Computed values

1. c-BP, substitutional Cd impurity at the B site: G0W0@r²SCAN + r²SCAN relaxation energies (remark: not converged with the cell's size; not checked against measurements) transition level above valence band (+1/0) 0.33 eV, transition level above valence band (0/-1) 0.82 eV
2. amorphous In-Ga-Zn oxide (In:Ga:Zn = 1:2:1), O atom (bonded to 1 Ga and 2 Zn; 2.84 Å from the defect) at interstitial H (charge +1; as a hydroxyl; nearest metals Ga at 2.5 Å, Zn at 2.5 Å, Zn at 2.6 Å, In at 2.8 Å and Ga at 3.0 Å): LAK on r²SCAN geometries (remark: such values missed their lab check; a learned potential made the glass) quadrupole coupling C_Q of ¹⁷O 4.94 MHz
3. Cu3Al (space group Pmmn, no. 59), pair made of the O interstitial and a vacant Al site, axes labelled so that a is shorter than b: DFT (PBEsol) (remark: not checked against measurements; a lower pair with a displaced host atom isn't counted; only metastable, as the same atoms are lower as a pair) formation energy relative to that of O's most stable site (extreme Cu-rich limit, where a native defect costs no energy) 0.89 eV, formation energy relative to that of O's most stable site (extreme Al-rich limit, where a native defect costs no energy) 1.53 eV, formation energy relative to that of O's most stable site (chemical potentials midway between their two extremes) 1.18 eV
4. Er-doped polar orthorhombic ZrO2 (Pca2₁) with Er on 6.25% of cation sites and charge-compensating vacancies on 1.56% of O sites, ε = -2% (biaxial), (001) film, Zr30Er2O63 SQS supercell, uniform P reversal, oxygen moving across the cation planes via a Pbcm structure: r2SCAN meta-GGA (remark: the same calculation in r2SCAN+rVV10 missed its lab check; real films switch at far lower fields) intrinsic coercive field from the path's steepest slope (forward) 18.0 MV/cm, intrinsic coercive field from the path's steepest slope (backward) 16.5 MV/cm
5. amorphous oxide of Ga and Zn in the atomic ratio 2:1, Ga atom (with a share of the trapped electrons; neighbours O at 1.89, 1.95 and 1.98 Å; nearest metal Ga at 2.64 Å; 1.38 Å from the defect) at an O vacancy (charge 0; the missing O was bonded to 3 Ga; nearest metals Ga at 1.4 Å, Ga at 1.5 Å, Ga at 2.8 Å, Ga at 3.4 Å and Ga at 3.6 Å): HSE06 on r²SCAN geometries (remark: such values missed their lab check; a learned potential made the glass; includes a lasting rearrangement of the glass) quadrupole coupling C_Q of ⁷¹Ga -23.3 MHz, field-gradient asymmetry η 0.69
6. OH-covered β-Ga2O3(010) (terminal hydroxyl density 5.8 nm⁻², bridging hydroxyl density 5.8 nm⁻²), Ga atom (in C4H10GaO; bonded to O and C, and to 2 O of the surface) of the adsorbed product of the step O-GaEt2* + N2O → O-GaEt(OEt)* + N2 (earlier: GaEt3 binds at O-H and loses Et as C2H6), 0.73 nm⁻² coverage: HSE06 ΔSCF on r²SCAN+rVV10 geometries (remark: its lab check passed, but had no case like this; the product may have lower forms) core-level Ga 2p3/2 binding-energy shift (relative to the substrate's own line) 0.37 eV
7. H-terminated Si(001)-(2×1), band of the Si-B stretch of BH2 bonded to two Si (the lower in wavenumber of 2 such; one mode per cell) at the reacting site after the step BH3(g) + H* → BH2* + H2(g) (at a surface Si atom), supercell cross-section 2.4 nm²: rev-vdW-DF2 (remark: not checked against measurements; other bonds also changed, which the equation doesn't show; the product may have lower forms) infrared intensity (per cell, field normal to the surface) 0.7 km/mol
8. formation of CN* and H* from HCN* on the Al/Ir-terminated IrAl(110) slab with Al preadsorbed at an areal density of 15.6 nm⁻², cell cross-section 1.02 nm^2: optB88-vdW//rev-vdW-DF2 (remark: the same calculation in rev-vdW-DF2 missed its lab check on clean surfaces' barriers; the surface itself rearranges) reverse activation barrier from the separately adsorbed products 1.03 eV
9. amorphous oxide of Ga and Zn in the atomic ratio 1:1, O atom (bonded to 2 Ga and 2 Zn at 1.88 to 2.32 Å), pristine structure from quench run 5: r²SCAN with semicore states (remark: such values missed their lab check; a learned potential made the glass; the sign means little, as η is near 1) quadrupole coupling C_Q of ¹⁷O 2.59 MHz
10. alpha-quartz SiO2 (space group P3221), Bi on Si's site, charge 0, spin 1/2, about C1 symmetry, nucleus: Bi with 4 O at 2.02 to 2.11 Å, part of the defect, 2.11 Å from the atom with the most spin: r²SCAN on HSE06 geometries (remark: the isotropic part lacks core polarization) isotropic ²⁰⁹Bi hyperfine coupling a 21766 MHz, axial ²⁰⁹Bi hyperfine coupling b (A∥ = a + 2b) -57.3 MHz
11. intermediate minimum along the reaction coordinate for Ga–O scission by HF in the water-solvated Ga2O3 model cluster GaF2(H2O)-OGa(OH)2(H2O), 3 further explicit waters, etchant at 1 mol/L, a path on which the metal first binds the new group; at this point: with the bond whole and a new group other than water on the metal: ωB97M-V/SMD//B3LYP-D4 Ga-O Wiberg bond order (bond to the leaving group) 0.40
12. Zn2SnO4 (P4122):Mo_Sn 12.5%, 1.5×10²¹ cm⁻³, periodic charge-neutral doping, pristine r2SCAN lattice constants, SOC not included: HSE06 on r²SCAN geometries (remark: not checked against measurements) shift on doping of the lowest level into which the valence band edge splits (majority spin) -0.092 eV, spectral weight of the lowest level into which the valence band edge splits (majority spin) 19 %, shift on doping of the second-lowest level into which the valence band edge splits (majority spin) 0.002 eV, spectral weight of the second-lowest level into which the valence band edge splits (majority spin) 77 %
13. surface decomposition of PH3* to PH2* + H* on the Al termination of NiAl(100): rev-vdW-DF2 (remark: this method missed its lab check) activation barrier from the adsorbed reactant 0.35 eV, energy of the transition state relative to the gas-phase reactant -0.54 eV
14. gas-phase addition W((CH3)3CN)2(N(CH3)2)2 + H2 → WH((CH3)3CNH)((CH3)3CN)(N(CH3)2)2: transition-state theory with Eckart tunneling on PW6B95-D3(BJ)//ωB97X-D3(BJ) (remark: not checked against measurements; may be far slower at low pressure) log10 of the rate constant in cm³ molecule⁻¹ s⁻¹ (100 °C, high-pressure limit) -32.8, log10 of the rate constant in cm³ molecule⁻¹ s⁻¹ (200 °C, high-pressure limit) -28.7, log10 of the rate constant in cm³ molecule⁻¹ s⁻¹ (300 °C, high-pressure limit) -26.0, log10 of the rate constant in cm³ molecule⁻¹ s⁻¹ (400 °C, high-pressure limit) -24.0
15. amorphous In-Ga-Zn oxide (In:Ga:Zn = 2:3:1), Ga atom (bonded to 5 O; 3.76 Å from the defect) at an O vacancy (charge +2; the missing O was bonded to 1 In and 2 Ga; nearest metals Ga at 1.9 Å, Ga at 2.3 Å, In at 2.5 Å, In at 3.0 Å and Ga at 3.2 Å): r2SCAN meta-GGA (remark: not checked against measurements; a learned potential made the glass; without the cell's charged background, about 0.2 eV higher per unit of positive charge; with the core hole its sign may differ) initial-state Ga 1s binding-energy shift (relative to its element's mean in the defect-free film) 0.08 eV, initial-state Ga 1s binding-energy shift (relative to the same atom without the defect) 0.51 eV
16. bare tetragonal SrTiO3(001), SrO-ended, ordered monolayer of the alcohol C10H5F17O (R-OH → RO* + H*, R = 1H,1H,2H,2H-perfluorodecyl, H* on a surface anion), grafting density 2.2 molecules/nm², 2 per simulation cell: BEEF-vdW on rev-vdW-DF2 geometries (remark: not checked against measurements) reaction energy per molecule (from the uncoated surface and the gas, negative if favourable) -2.03 eV